{"compound": "NbSb3P6O24", "space_group": "R3", "method": "r2SCAN shifted to the HSE06 gap", "calculated onset above band gap [eV]": 0.41, "onset of direct absorption at 10 per μm [eV]": 3.18, "direct absorption at 589 nm [per μm]": 0.00, "efficiency of an ideal solar cell 0.5 μm thick by direct absorption [%]": 3.6}
{"compound": "K2Cs2B10O17", "space_group": "C2/c", "method": "r2SCAN meta-GGA", "nearest neighbours (B–O) [Å]": 1.35, "nearest neighbours (K–O) [Å]": 2.60, "nearest neighbours (Cs–O) [Å]": 2.97}
{"compound": "LaPuCl6", "space_group": "P-6", "method": "r2SCAN+U", "volume [Å³/atom]": 26.3}
{"compound": "Zn3Co4", "space_group": "I4/mmm", "method": "r2SCAN meta-GGA", "volume [Å³/atom]": 11.9}
{"compound": "Mg7In5", "space_group": "C2/m", "method": "r2SCAN meta-GGA", "energy of formation [eV/atom]": -0.09}
{"compound": "NaMn(SeO4)2", "space_group": "C2/m", "method": "r2SCAN shifted to the HSE06 gap", "refractive index at 589 nm (at 9° from b)": 1.82, "refractive index at 589 nm (at 15° from c)": 1.82, "refractive index at 589 nm (at 17° from a)": 1.88}
{"compound": "Y3NS2", "space_group": "Immm", "method": "r2SCAN meta-GGA", "plasma frequency [eV]": 5.02, "rms Fermi velocity [×10⁵ m/s]": 7.31, "resistivity times mean free path [×10⁻¹⁶ Ω m²]": 14.8, "lowest plasma frequency [eV]": 3.96, "highest plasma frequency [eV]": 5.82, "resistivity times mean free path along best axis [×10⁻¹⁶ Ω m²]": 12.0}
{"compound": "Al7Cu2Zr3", "space_group": "R-3m", "method": "r2SCAN meta-GGA", "plasma frequency [eV]": 2.78, "rms Fermi velocity [×10⁵ m/s]": 4.02, "resistivity times mean free path [×10⁻¹⁶ Ω m²]": 28.0, "lowest plasma frequency [eV]": 2.72, "highest plasma frequency [eV]": 2.82, "resistivity times mean free path along best axis [×10⁻¹⁶ Ω m²]": 26.9}
{"compound": "TaZr14Sc", "space_group": "Amm2", "method": "r2SCAN meta-GGA", "electrons per atom (filled shells, Sc 3d)": 1.7, "band centre from the Fermi level (filled shells, Sc 3d) [eV]": -1.20, "electrons per atom (filled shells, Zr 4d)": 3.1, "band centre from the Fermi level (filled shells, Zr 4d) [eV]": -1.40, "electrons per atom (filled shells, Ta 5d)": 4.1, "band centre from the Fermi level (filled shells, Ta 5d) [eV]": -1.53}
{"compound": "C10H4N2S2", "space_group": "P-1", "method": "r2SCAN+rVV10", "bulk over shear modulus": 2.84, "longitudinal sound speed [km/s]": 3.70, "transverse sound speed [km/s]": 1.81, "mean sound speed [km/s]": 2.03, "Debye temperature [K]": 263, "minimum lattice thermal conductivity [W/(m K)]": 0.77}
{"compound": "ordered Zr0.5Ti0.5Ni2", "space_group": "F-43m", "method": "r2SCAN meta-GGA", "colour CIELAB (L*)": 84, "colour CIELAB (a*)": 4, "colour CIELAB (b*)": 7, "colour CIELAB (C*)": 8}
{"compound": "Zn4Au3RhLa2", "space_group": "P-4m2", "method": "r2SCAN meta-GGA", "permittivity at 633 nm (ε1)": -5.9, "permittivity at 633 nm (ε2)": 13}